DFT results

| formula | symmetry | theory | volume [Å³/atom] |
|---|---|---|---|
| hexagonal BeMn3V3Si2 | P-62m | r2SCAN meta-GGA | 12.6 |